{"formula": "Ti3W2NiCu3", "sg": "I4mm, #107", "xc": "r2SCAN", "room-temperature resistivity [μΩ·cm]": 22.2}
{"formula": "Zr3CoSi3", "sg": "Cmcm, #63", "xc": "r2SCAN", "room-temperature resistivity [μΩ·cm]": 25.2}